Computed values

Formula; Space group; Case; Functional; Remark; a_iso(⁷³Ge) [MHz]; Uniaxial part (A∥ − A_iso)/2 of the Ge-73 hyperfine tensor [MHz]
diamond-cubic Ge; Fd-3m; S on Ge's site next to a vacancy of Ge, at the measured lattice, charge +1, spin 1/2, about Cs symmetry, nucleus: Ge with 4 Ge at 2.44 to 2.47 Å, 4.19 Å from the atom with the most spin, mean of 2 alike; r2SCAN on HSE06 geometries; "probably depends on the cell's size; sensitive to the k-mesh; rough, as it's sensitive to the k-mesh; the isotropic part lacks core polarization"; -7.01; -2.41
rutile GeO2; P42/mnm; Tc on Ge's site, charge +2, spin 1/2, about D2h symmetry, nucleus: Ge with 6 O at 1.84 to 1.92 Å, 2.96 Å from the atom with the most spin, mean of 2 alike; HSE; the isotropic part lacks core polarization; -31.9; -1.29